DFT results

K2I3Br in C2/m by PET-OMAD-S (machine-learned potential) (remark: doubtful: the cell and its end members may not have kept one structure) -> mixing enthalpy with respect to C2/m KBr2 and C2/m KI2 48.66 meV per atom